First-principles data

Q: What does r2SCAN+rVV10 give for AlSbO$_{3}$ (R$\bar{3}$)?
A: The shortest Al–O bond length is 1.89 Å and the shortest Sb–O bond length is 1.97 Å.

Q: What does r²SCAN give for PdY$_{2}$BaO$_{5}$ (P4/mbm)?
A: The shortest Pd–O bond length is 2.00 Å, the shortest Y–O bond length is 2.22 Å and the shortest Ba–O bond length is 2.93 Å.

Task: estimate the r2SCAN+rVV10 result for BaSn2S3 (P21/m).
Answer: shortest Sn–S bond length 2.45 Å and shortest Ba–S bond length 3.16 Å

Q: What does r²SCAN give for HfCu$_{2}$Te$_{3}$ (C2/m)?
A: The shortest Cu–Te bond length is 2.57 Å and the shortest Hf–Te bond length is 2.74 Å.

Q: What does r²SCAN give for Rh$_{2}$UB$_{2}$C (I4/mmm)?
A: The shortest B–C bond length is 1.51 Å, the shortest Rh–B bond length is 2.17 Å and the shortest U–C bond length is 2.69 Å.

Q: What does r2SCAN+rVV10 give for Ag2SiTe3 (Cmc21)?
A: The shortest Si–Te bond length is 2.48 Å and the shortest Ag–Te bond length is 2.75 Å.

Q: What does r²SCAN give for La2SiO4(CN2) (P21/c)?
A: The shortest C–N bond length is 1.23 Å, the shortest Si–O bond length is 1.61 Å and the shortest La–O bond length is 2.42 Å.

Task: estimate the r2SCAN+rVV10 result for (H$_{3}$O)Al(H$_{5}$O$_{2}$)F$_{5}$·2H$_{2}$O (Pc).
Answer: shortest O–H bond length 0.98 Å, shortest H–F bond length 1.52 Å and shortest Al–F bond length 1.79 Å

Q: What does r²SCAN give for Fe$_{2}$Sr$_{2}$OSe$_{2}$F$_{2}$ (I4/mmm)?
A: The shortest Fe–O bond length is 2.03 Å, the shortest Sr–F bond length is 2.48 Å and the shortest Fe–Se bond length is 2.71 Å.

Q: What does r²SCAN give for ScZrN2 (R-3m)?
A: The shortest Sc–N bond length is 2.27 Å and the shortest Zr–N bond length is 2.27 Å.

Q: What does r²SCAN give for IrZr (Cmcm)?
A: The shortest Zr–Ir bond length is 2.70 Å.

Task: estimate the r2SCAN+U+rVV10 result for CsCoCl3 (P63/mmc).
Answer: shortest Co–Cl bond length 2.46 Å and shortest Cs–Cl bond length 3.58 Å

Task: estimate the r²SCAN result for terbium(III) sulfide (Pnma).
Answer: shortest Tb–S bond length 2.75 Å

Task: estimate the r²SCAN result for Na$_{2}$LiN$_{3}$H$_{6}$ (P4$_{2}$/m).
Answer: shortest N–H bond length 1.02 Å, shortest Li–N bond length 2.01 Å and shortest Na–N bond length 2.51 Å

Q: What does r2SCAN+U give for MnGe$_{2}$O$_{6}$ (P4$_{2}$/mnm)?
A: The shortest Ge–O bond length is 1.87 Å and the shortest Mn–O bond length is 1.89 Å.

Task: estimate the r²SCAN result for AgRu2(P2O7)2 (P-1).
Answer: shortest P–O bond length 1.50 Å, shortest Ru–O bond length 1.96 Å and shortest Ag–O bond length 2.29 Å

Task: estimate the r²SCAN result for Bi$_{2}$Ba$_{3}$TeO$_{9}$ (P$\bar{3}$c1).
Answer: shortest Te–O bond length 1.94 Å, shortest Bi–O bond length 2.20 Å and shortest Ba–O bond length 2.70 Å

Q: What does r²SCAN give for GaBiGeO$_{5}$ (C2/c)?
A: The shortest Ge–O bond length is 1.74 Å, the shortest Ga–O bond length is 1.88 Å and the shortest Bi–O bond length is 2.16 Å.

Q: What does r2SCAN+U give for PdNiLa$_{2}$O$_{6}$ (R$\bar{3}$)?
A: The shortest Pd–O bond length is 2.01 Å, the shortest Ni–O bond length is 2.03 Å and the shortest La–O bond length is 2.39 Å.

Task: estimate the r2SCAN+rVV10 result for Cd$_{2}$HgS$_{3}$ (Cmc2$_{1}$).
Answer: shortest Cd–S bond length 2.53 Å and shortest Hg–S bond length 2.55 Å

Q: What does r²SCAN give for Cs2Li3GaO4 (Ibam)?
A: The shortest Ga–O bond length is 1.87 Å, the shortest Li–O bond length is 1.98 Å and the shortest Cs–O bond length is 3.22 Å.

Q: What does r2SCAN+U give for Co$_{4}$SrO$_{8}$ (C2/m)?
A: The shortest Co–O bond length is 1.87 Å and the shortest Sr–O bond length is 2.52 Å.

Task: estimate the r²SCAN result for MnKP (P4/nmm).
Answer: shortest Mn–P bond length 2.50 Å and shortest K–P bond length 3.28 Å

Q: What does r2SCAN+rVV10 give for Na3Sr3GaAs4 (P63mc)?
A: The shortest Ga–As bond length is 2.50 Å, the shortest Na–As bond length is 2.91 Å and the shortest Sr–As bond length is 3.19 Å.